Relaxed structures from a DFT study of interstitial Ni at the 30° Shockley partial in Ge (Fd-3m)

They can include metastable forms and reference structures, such as a clean host or a free molecule. Learned potentials proposed many of the starting structures, and made any amorphous part.

The defect in the dipole's cell (Ge576Ni), relaxed in r2SCAN:
577
Lattice="21.4749 -19.7064 0.976 20.3655 19.7064 -0.8394 0 0 16.0607" pbc="T T T"
Ge 12.513 9.417 -0.343
Ge 28.772 10.252 -0.278
Ge 17.227 6.143 -0.166
Ge 26.495 6.961 -0.189
Ge 19.526 9.417 -0.15
Ge 26.473 9.411 -0.197
Ge 14.857 10.22 -0.226
Ge 14.887 12.686 -0.209
Ge 21.944 2.86 -0.055
Ge 17.281 3.685 -0.096
Ge 24.247 3.685 -0.082
Ge 24.19 6.139 -0.137
Ge 19.548 6.958 -0.136
Ge 21.846 10.234 -0.145
Ge 21.852 12.692 -0.114
Ge 17.215 13.53 -0.119
Ge 24.168 13.513 -0.141
Ge 24.203 15.97 -0.074
Ge 17.258 15.999 -0.043
Ge 19.61 16.81 -0.018
Ge 19.748 -0.416 0.084
Ge 15.2 0.405 0.071
Ge 22.047 0.404 0.061
Ge 12.935 -0.429 0.153
Ge 12.969 -2.899 0.287
Ge 26.883 -2.865 0.256
Ge 29.316 -6.961 0.416
Ge 31.598 -3.616 0.407
Ge 10.746 -6.301 0.462
Ge 31.647 -6.107 0.51
Ge 10.74 -3.895 0.46
Ge 8.41 -7.023 0.586
Ge 6.14 -2.896 0.704
Ge 33.96 -2.911 0.791
Ge 6.203 -0.411 0.88
Ge 3.947 0.426 0.981
Ge 41.292 -0.425 1.117
Ge 39.003 0.408 1.178
Ge 4.232 2.884 1.206
Ge 6.601 3.685 1.283
Ge 6.646 6.151 1.368
Ge 34.333 -0.506 1.453
Ge 34.545 3.8 1.47
Ge 34.579 6.234 1.538
Ge 8.994 6.934 1.578
Ge 11.339 10.258 1.634
Ge 32.268 2.968 1.724
Ge 13.713 6.135 1.744
Ge 29.96 7.009 1.674
Ge 29.944 9.449 1.697
Ge 9.6 -0.653 1.795
Ge 11.435 2.81 1.752
Ge 13.755 3.669 1.83
Ge 27.669 6.153 1.806
Ge 16.042 6.956 1.825
Ge 16.031 9.419 1.802
Ge 25.315 10.226 1.82
Ge 25.313 12.677 1.846
Ge 18.46 2.861 1.936
Ge 25.421 2.865 1.925
Ge 20.773 3.68 1.941
Ge 27.714 3.699 1.86
Ge 20.715 6.137 1.882
Ge 23.028 6.955 1.871
Ge 23.003 9.409 1.859
Ge 18.359 10.238 1.853
Ge 18.374 12.7 1.886
Ge 20.701 13.519 1.904
Ge 30.114 -0.388 2.013
Ge 25.557 0.409 2.016
Ge 20.749 15.978 1.978
Ge 23.073 16.806 1.959
Ge 16.288 -0.419 2.132
Ge 23.256 -0.417 2.058
Ge 11.749 0.383 2.134
Ge 18.588 0.408 2.089
Ge 18.767 -16.821 2.196
Ge 21.089 -15.986 2.178
Ge 21.067 -3.689 2.206
Ge 16.421 -2.875 2.224
Ge 23.379 -2.871 2.209
Ge 21.139 -13.525 2.251
Ge 16.529 -12.68 2.309
Ge 23.466 -12.708 2.265
Ge 16.526 -10.231 2.335
Ge 23.481 -10.246 2.296
Ge 18.838 -9.415 2.293
Ge 25.81 -9.433 2.341
Ge 18.813 -6.961 2.279
Ge 25.797 -6.969 2.319
Ge 14.172 -6.163 2.348
Ge 21.126 -6.144 2.266
Ge 14.128 -3.709 2.292
Ge 28.075 -3.681 2.309
Ge 28.125 -6.147 2.397
Ge 9.581 -3.01 2.434
Ge 30.391 -2.82 2.368
Ge 32.292 0.603 2.36
Ge 30.487 -10.288 2.506
Ge 11.895 -9.456 2.46
Ge 11.881 -7.018 2.482
Ge 32.828 -6.964 2.561
Ge 7.255 -6.218 2.613
Ge 7.276 -3.779 2.657
Ge 35.201 -6.253 2.786
Ge 35.119 -3.823 2.752
Ge 7.579 0.374 2.804
Ge 37.576 -2.903 2.959
Ge 2.831 -0.427 2.981
Ge 0.548 0.417 3.044
Ge 37.915 -0.408 3.211
Ge 35.714 0.659 3.342
Ge 7.801 2.822 3.272
Ni 35.613 -1.62 3.399
Ge 35.703 3.089 3.471
Ge 10.176 6.079 3.623
Ge 33.427 7.019 3.575
Ge 10.173 3.582 3.686
Ge 31.105 3.873 3.69
Ge 31.095 6.283 3.692
Ge 12.512 6.936 3.723
Ge 12.514 9.42 3.674
Ge 28.789 10.235 3.736
Ge 26.507 6.967 3.822
Ge 26.479 9.417 3.816
Ge 14.855 10.23 3.801
Ge 14.951 2.853 3.882
Ge 28.874 2.886 3.864
Ge 17.274 3.677 3.921
Ge 24.256 3.683 3.93
Ge 17.22 6.137 3.851
Ge 24.201 6.138 3.876
Ge 19.542 6.956 3.88
Ge 19.525 9.416 3.864
Ge 21.846 10.235 3.869
Ge 14.889 12.7 3.852
Ge 21.859 12.694 3.899
Ge 17.223 13.522 3.902
Ge 24.178 13.514 3.871
Ge 24.224 15.973 3.935
Ge 28.921 0.416 3.996
Ge 21.953 2.862 3.958
Ge 17.263 15.986 3.982
Ge 19.605 16.81 4.002
Ge 19.797 -0.414 4.086
Ge 26.651 -0.413 4.075
Ge 15.075 0.401 4.12
Ge 22.095 0.407 4.062
Ge 22.221 -16.817 4.177
Ge 24.561 -15.986 4.198
Ge 17.681 -15.941 4.236
Ge 17.594 -3.693 4.231
Ge 24.558 -3.693 4.24
Ge 19.896 -2.869 4.202
Ge 12.767 -0.455 4.232
Ge 17.687 -13.491 4.301
Ge 24.621 -13.524 4.276
Ge 20.002 -12.684 4.27
Ge 26.961 -12.714 4.341
Ge 20 -10.229 4.298
Ge 22.319 -9.419 4.3
Ge 15.345 -6.968 4.343
Ge 22.295 -6.962 4.284
Ge 24.616 -6.151 4.31
Ge 17.651 -6.147 4.288
Ge 12.97 -2.902 4.309
Ge 26.872 -2.862 4.279
Ge 13.067 -10.257 4.436
Ge 26.987 -10.243 4.364
Ge 15.367 -9.418 4.353
Ge 29.338 -6.943 4.431
Ge 31.68 -3.58 4.441
Ge 29.327 -9.429 4.483
Ge 10.699 -6.171 4.487
Ge 31.678 -6.08 4.527
Ge 10.682 -3.709 4.493
Ge 8.407 -7.023 4.603
Ge 6.184 -2.926 4.709
Ge 34.078 -2.864 4.839
Ge 6.401 -0.459 4.826
Ge 4.099 0.407 4.944
Ge 32.34 0.623 4.914
Ge 41.238 -0.426 5.182
Ge 4.256 2.877 5.209
Ge 34.495 -0.391 5.285
Ge 38.959 0.428 5.276
Ge 6.617 3.679 5.278
Ge 6.658 6.15 5.372
Ge 34.566 3.82 5.531
Ge 32.291 2.976 5.601
Ge 34.588 6.249 5.57
Ge 9.003 6.94 5.587
Ge 29.956 7.012 5.739
Ge 29.944 9.45 5.739
Ge 11.346 10.273 5.65
Ge 11.404 2.791 5.782
Ge 13.702 6.122 5.764
Ge 27.663 6.156 5.827
Ge 16.036 6.945 5.843
Ge 16.03 9.41 5.819
Ge 25.313 10.223 5.835
Ge 30.283 -0.365 5.926
Ge 18.465 2.862 5.947
Ge 25.416 2.867 5.948
Ge 13.738 3.651 5.851
Ge 27.709 3.702 5.868
Ge 20.717 6.138 5.893
Ge 23.03 6.954 5.882
Ge 23.002 9.408 5.872
Ge 18.36 10.23 5.869
Ge 18.383 12.692 5.902
Ge 25.308 12.673 5.867
Ge 20.709 13.517 5.916
Ge 20.776 3.682 5.952
Ge 20.761 15.977 5.987
Ge 23.088 16.808 5.966
Ge 16.326 -0.421 6.097
Ge 23.229 -0.417 6.105
Ge 18.616 0.408 6.07
Ge 25.52 0.411 6.078
Ge 18.762 -16.806 6.239
Ge 21.087 -15.978 6.202
Ge 21.064 -3.689 6.224
Ge 16.425 -2.876 6.23
Ge 23.375 -2.871 6.227
Ge 21.139 -13.519 6.272
Ge 16.536 -12.671 6.326
Ge 23.464 -12.699 6.285
Ge 23.483 -10.237 6.312
Ge 18.84 -9.411 6.312
Ge 18.812 -6.959 6.3
Ge 25.807 -6.958 6.333
Ge 21.124 -6.144 6.285
Ge 14.134 -3.713 6.313
Ge 28.1 -3.661 6.32
Ge 11.574 0.356 6.256
Ge 16.528 -10.224 6.352
Ge 11.895 -9.46 6.448
Ge 25.814 -9.424 6.359
Ge 11.885 -7.024 6.445
Ge 14.178 -6.166 6.356
Ge 28.139 -6.132 6.407
Ge 30.434 -2.803 6.379
Ge 30.494 -10.28 6.52
Ge 32.837 -6.945 6.58
Ge 7.247 -6.224 6.635
Ge 9.548 -2.999 6.584
Ge 7.253 -3.788 6.705
Ge 35.179 -6.152 6.808
Ge 35.226 -3.677 6.877
Ge 2.906 -0.425 6.94
Ge 7.392 0.412 6.928
Ge 37.586 -2.88 6.972
Ge 0.622 0.417 7.018
Ge 9.529 -0.647 7.259
Ge 37.754 -0.415 7.257
Ge 7.765 2.846 7.306
Ge 35.46 0.455 7.389
Ge 35.668 2.922 7.494
Ge 10.167 6.085 7.641
Ge 33.427 7.03 7.6
Ge 10.154 3.591 7.707
Ge 31.16 3.695 7.694
Ge 31.141 6.16 7.7
Ge 12.506 6.939 7.739
Ge 12.514 9.423 7.687
Ge 26.496 6.961 7.84
Ge 26.473 9.411 7.832
Ge 14.854 10.235 7.81
Ge 28.772 10.251 7.751
Ge 14.881 12.706 7.835
Ge 29.078 0.445 7.946
Ge 14.966 2.852 7.894
Ge 28.87 2.892 7.874
Ge 17.282 3.683 7.934
Ge 24.247 3.685 7.947
Ge 17.228 6.141 7.865
Ge 24.19 6.139 7.893
Ge 19.549 6.957 7.895
Ge 19.527 9.416 7.881
Ge 21.847 10.233 7.885
Ge 21.854 12.692 7.917
Ge 17.22 13.518 7.907
Ge 24.169 13.513 7.89
Ge 21.944 2.861 7.975
Ge 17.279 15.98 7.984
Ge 24.205 15.97 7.958
Ge 19.621 16.809 8.011
Ge 19.747 -0.416 8.114
Ge 26.769 -0.41 8.056
Ge 15.201 0.404 8.101
Ge 22.046 0.405 8.089
Ge 22.239 -16.816 8.186
Ge 24.577 -15.988 8.203
Ge 17.584 -3.691 8.248
Ge 19.886 -2.87 8.218
Ge 12.936 -0.429 8.183
Ge 17.621 -15.967 8.261
Ge 17.666 -13.511 8.322
Ge 24.629 -13.527 8.285
Ge 19.985 -12.697 8.288
Ge 19.996 -10.239 8.315
Ge 22.316 -9.421 8.316
Ge 22.299 -6.963 8.298
Ge 17.639 -6.146 8.306
Ge 24.622 -6.147 8.323
Ge 24.565 -3.687 8.253
Ge 12.969 -2.9 8.317
Ge 26.887 -2.863 8.288
Ge 26.969 -12.722 8.351
Ge 26.988 -10.25 8.377
Ge 15.361 -9.423 8.372
Ge 15.333 -6.973 8.362
Ge 29.328 -6.947 8.448
Ge 13.048 -10.233 8.458
Ge 29.325 -9.432 8.498
Ge 10.747 -6.302 8.493
Ge 31.663 -6.089 8.547
Ge 10.74 -3.895 8.491
Ge 31.665 -3.592 8.475
Ge 8.41 -7.024 8.616
Ge 6.142 -2.896 8.735
Ge 34.038 -2.83 8.885
Ge 6.206 -0.411 8.912
Ge 3.951 0.427 9.013
Ge 41.299 -0.425 9.15
Ge 39.016 0.418 9.218
Ge 4.234 2.886 9.237
Ge 6.603 3.687 9.314
Ge 34.267 -0.388 9.398
Ge 6.649 6.154 9.399
Ge 34.565 3.771 9.541
Ge 34.585 6.21 9.58
Ge 8.998 6.94 9.608
Ge 29.959 7.009 9.705
Ge 29.944 9.448 9.728
Ge 11.347 10.269 9.665
Ge 9.601 -0.653 9.825
Ge 11.435 2.81 9.782
Ge 32.261 2.996 9.754
Ge 13.713 6.135 9.773
Ge 27.667 6.155 9.836
Ge 16.031 9.419 9.831
Ge 13.756 3.67 9.859
Ge 27.711 3.701 9.889
Ge 20.715 6.137 9.913
Ge 16.043 6.955 9.854
Ge 23.028 6.954 9.902
Ge 23.003 9.409 9.889
Ge 18.359 10.237 9.884
Ge 25.315 10.226 9.85
Ge 18.375 12.699 9.918
Ge 25.314 12.676 9.877
Ge 20.701 13.517 9.935
Ge 30.093 -0.392 10.046
Ge 25.553 0.41 10.043
Ge 18.461 2.86 9.966
Ge 25.419 2.866 9.955
Ge 20.773 3.681 9.971
Ge 20.751 15.976 10.011
Ge 23.074 16.806 9.99
Ge 23.253 -0.417 10.086
Ge 18.589 0.407 10.119
Ge 18.768 -16.814 10.234
Ge 21.09 -15.984 10.209
Ge 21.064 -3.689 10.235
Ge 23.374 -2.871 10.236
Ge 16.288 -0.419 10.163
Ge 11.75 0.383 10.163
Ge 21.14 -13.525 10.282
Ge 16.526 -12.681 10.346
Ge 23.466 -12.707 10.296
Ge 23.481 -10.246 10.326
Ge 18.837 -9.416 10.325
Ge 18.812 -6.963 10.31
Ge 25.797 -6.968 10.348
Ge 21.125 -6.145 10.296
Ge 14.128 -3.709 10.323
Ge 28.081 -3.681 10.339
Ge 16.421 -2.875 10.255
Ge 16.525 -10.232 10.368
Ge 25.81 -9.432 10.372
Ge 14.172 -6.162 10.379
Ge 28.125 -6.147 10.427
Ge 30.402 -2.822 10.409
Ge 32.244 0.64 10.397
Ge 30.493 -10.28 10.536
Ge 11.894 -9.454 10.497
Ge 11.88 -7.017 10.516
Ge 9.581 -3.009 10.465
Ge 32.842 -6.951 10.591
Ge 7.255 -6.219 10.644
Ge 7.277 -3.78 10.688
Ge 35.191 -6.165 10.806
Ge 7.581 0.374 10.835
Ge 35.234 -3.696 10.873
Ge 37.605 -2.896 10.975
Ge 2.833 -0.428 11.013
Ge 0.55 0.416 11.077
Ge 37.893 -0.438 11.215
Ge 35.635 0.394 11.331
Ge 7.801 2.822 11.303
Ge 35.699 2.882 11.493
Ge 33.431 7.009 11.608
Ge 10.173 3.582 11.715
Ge 31.1 3.883 11.727
Ge 10.176 6.079 11.652
Ge 31.093 6.289 11.726
Ge 12.515 9.419 11.703
Ge 12.512 6.935 11.752
Ge 26.478 9.418 11.847
Ge 14.853 10.233 11.825
Ge 28.789 10.235 11.767
Ge 14.951 2.853 11.912
Ge 28.87 2.89 11.894
Ge 17.221 6.135 11.879
Ge 24.201 6.139 11.907
Ge 19.542 6.957 11.911
Ge 26.507 6.967 11.853
Ge 19.525 9.417 11.896
Ge 21.846 10.234 11.9
Ge 14.874 12.704 11.851
Ge 21.859 12.693 11.93
Ge 17.212 13.517 11.929
Ge 24.178 13.513 11.902
Ge 28.902 0.42 12.024
Ge 21.953 2.862 11.989
Ge 17.274 3.676 11.95
Ge 24.256 3.683 11.961
Ge 17.262 15.979 12.011
Ge 24.224 15.972 11.968
Ge 19.602 16.807 12.034
Ge 19.797 -0.414 12.117
Ge 26.638 -0.414 12.104
Ge 22.095 0.407 12.093
Ge 22.22 -16.818 12.208
Ge 24.56 -15.988 12.229
Ge 19.895 -2.869 12.232
Ge 15.075 0.402 12.151
Ge 17.635 -15.98 12.266
Ge 17.671 -13.523 12.331
Ge 24.619 -13.527 12.307
Ge 19.986 -12.701 12.3
Ge 19.992 -10.243 12.328
Ge 22.312 -9.427 12.33
Ge 22.29 -6.969 12.313
Ge 24.611 -6.155 12.339
Ge 17.65 -6.148 12.319
Ge 17.593 -3.694 12.262
Ge 24.549 -3.697 12.265
Ge 12.97 -2.902 12.34
Ge 26.86 -2.865 12.299
Ge 12.768 -0.455 12.262
Ge 26.959 -12.716 12.371
Ge 26.984 -10.247 12.394
Ge 15.366 -9.419 12.385
Ge 15.344 -6.969 12.374
Ge 13.069 -10.265 12.469
Ge 29.323 -9.435 12.514
Ge 29.33 -6.952 12.461
Ge 10.697 -6.168 12.518
Ge 10.681 -3.706 12.524
Ge 31.676 -3.604 12.483
Ge 8.407 -7.023 12.634
Ge 31.668 -6.098 12.556
Ge 6.184 -2.926 12.74
Ge 34.066 -2.858 12.874
Ge 6.402 -0.46 12.856
Ge 4.1 0.406 12.975
Ge 32.312 0.628 12.963
Ge 41.229 -0.427 13.209
Ge 4.255 2.875 13.24
Ge 34.447 -0.433 13.318
Ge 38.944 0.413 13.285
Ge 6.616 3.677 13.308
Ge 6.656 6.147 13.402
Ge 34.587 3.764 13.526
Ge 32.29 2.982 13.634
Ge 34.594 6.205 13.59
Ge 9.002 6.935 13.618
Ge 11.343 10.264 13.68
Ge 11.404 2.791 13.813
Ge 13.702 6.122 13.793
Ge 29.955 7.013 13.774
Ge 16.031 9.407 13.841
Ge 29.944 9.451 13.772
Ge 13.738 3.651 13.88
Ge 27.707 3.703 13.9
Ge 20.717 6.137 13.924
Ge 27.662 6.157 13.859
Ge 16.036 6.943 13.869
Ge 23.03 6.954 13.913
Ge 23.002 9.408 13.903
Ge 18.357 10.234 13.901
Ge 25.313 10.223 13.866
Ge 18.376 12.699 13.933
Ge 25.307 12.673 13.898
Ge 20.705 13.516 13.946
Ge 30.257 -0.366 13.95
Ge 18.465 2.862 13.978
Ge 25.416 2.866 13.98
Ge 20.776 3.681 13.983
Ge 20.756 15.975 14.02
Ge 23.083 16.807 13.996
Ge 16.326 -0.42 14.128
Ge 23.227 -0.418 14.137
Ge 18.616 0.409 14.101
Ge 25.518 0.411 14.111
Ge 21.078 -15.985 14.232
Ge 18.753 -16.819 14.257
Ge 21.133 -13.526 14.301
Ge 23.459 -12.704 14.314
Ge 23.478 -10.243 14.342
Ge 18.837 -9.417 14.342
Ge 18.81 -6.963 14.33
Ge 21.123 -6.147 14.315
Ge 14.134 -3.712 14.344
Ge 21.063 -3.691 14.254
Ge 28.075 -3.669 14.338
Ge 16.426 -2.876 14.261
Ge 23.373 -2.873 14.256
Ge 11.574 0.356 14.287
Ge 16.531 -12.682 14.351
Ge 16.526 -10.233 14.381
Ge 25.809 -9.429 14.388
Ge 25.8 -6.964 14.362
Ge 14.177 -6.165 14.386
Ge 28.13 -6.14 14.435
Ge 30.397 -2.808 14.389
Ge 11.894 -9.458 14.475
Ge 11.885 -7.022 14.474
Ge 30.491 -10.286 14.55
Ge 32.831 -6.958 14.609
Ge 9.547 -2.998 14.615
Ge 7.247 -6.224 14.665
Ge 7.253 -3.788 14.736
Ge 35.178 -6.175 14.825
Ge 35.215 -3.709 14.884
Ge 37.57 -2.886 14.997
Ge 2.9 -0.425 14.969
Ge 0.615 0.416 15.046
Ge 7.391 0.412 14.959
Ge 9.529 -0.646 15.29
Ge 37.735 -0.419 15.272
Ge 7.764 2.845 15.336
Ge 35.427 0.406 15.453
Ge 35.656 2.884 15.52
Ge 33.428 7.026 15.609
Ge 10.154 3.589 15.737
Ge 31.164 3.69 15.729
Ge 10.166 6.082 15.672
Ge 31.143 6.157 15.733
Ge 12.505 6.935 15.769
Ge 14.966 2.853 15.924
Ge 28.872 2.892 15.903
Ge 29.079 0.445 15.982
Ge 26.77 -0.412 16.089
Ge 22.236 -16.818 16.214
Ge 24.573 -15.991 16.233
Ge 19.888 -2.871 16.249
Ge 17.609 -15.987 16.286
Ge 17.659 -13.526 16.346
Ge 24.625 -13.53 16.314
Ge 19.979 -12.704 16.317
Ge 19.993 -10.244 16.344
Ge 22.313 -9.425 16.346
Ge 22.297 -6.966 16.328
Ge 17.639 -6.146 16.335
Ge 17.585 -3.691 16.279
Ge 24.562 -3.689 16.282
Ge 26.965 -12.727 16.38
Ge 26.982 -10.257 16.406
Ge 15.361 -9.424 16.399
Ge 15.334 -6.974 16.391
Ge 24.62 -6.149 16.354
Ge 13.048 -10.236 16.478
Ge 29.318 -9.443 16.527
